Calculated properties

1. Hf-Ni-Ga compound HfNi₄Ga (F4̄3m, No. 216): r²SCAN (remark: metallic, and in good metals electrons carry most of the heat) bulk over shear modulus 2.71, longitudinal sound speed 5.24 km/s, transverse sound speed 2.61 km/s, mean sound speed 2.92 km/s, Debye temperature 374 K, minimum lattice thermal conductivity 1.1 W/(m K)
2. niobium vanadium nickel phosphide (Nb₄VNi₄P₄) (I4/m, No. 87): r²SCAN (remark: metallic, and in good metals electrons carry most of the heat) bulk over shear modulus 1.92, longitudinal sound speed 7.11 km/s, transverse sound speed 3.94 km/s, mean sound speed 4.39 km/s, Debye temperature 557 K, minimum lattice thermal conductivity 1.5 W/(m K)